First-principles data

According to r2SCAN meta-GGA, ScCoSn [No. 62] has a Fermi-level density of states of 0.32 per eV per atom. According to r2SCAN meta-GGA, MoMn2B4 [No. 71] has an unscreened free-carrier plasma energy ħω_p of 4.61 eV, a minimum Drude plasma frequency over polarization directions of 4.20 eV, a total solar absorptance of an opaque surface of 43 %, a VLT (10 nm film) of 21 %, a hyperbolic bandwidth of 0.00 eV and a mean imaginary part of the interband dielectric function from 800 to 2500 nm of 33. At the r2SCAN meta-GGA level, Ca2Cu5Zn5 [No. 47] shows a plasma frequency ω_p of 6.64 eV, a root-mean-square Fermi velocity of 8.27 ×10⁵ m/s, a ρ_0 × λ of 10.0 ×10⁻¹⁶ Ω m², a smallest principal plasma frequency of 5.90 eV, a max. plasma freq. of 7.88 eV and a figure of merit ρλ along the optimal transport axis of 7.44 ×10⁻¹⁶ Ω m². According to r2SCAN+rVV10 shifted to the HSE06 gap, Cs4OBrF [No. 11] has a n(0) of 1.73, a high-frequency dielectric constant of 2.99, a 589 nm refractive index of 1.78, an optical anisotropy Δn in the long-wavelength limit of 0.059, a birefringence (λ = 589 nm) of 0.075 and an Abbe's number of 17. According to HSE06 hybrid DFT, TiTa2O6 [No. 12] has a computed band gap of 0.71 eV. According to r2SCAN meta-GGA, Hf2IrPd [No. 225] has an average atomic basin volume of hafnium from Bader analysis of 13.2 Å^3, an average atomic basin volume of iridium from Bader analysis of 24.9 Å^3 and an average atomic basin volume of palladium from Bader analysis of 19.6 Å^3. At the r2SCAN meta-GGA level, Ru2Rh [No. 12] shows a ρλ product along the least favorable axis of 8.00 ×10⁻¹⁶ Ω m². At the r2SCAN meta-GGA level, La2HfO5 [Pnma] shows an effective mass of electrons of 2.10 m_0.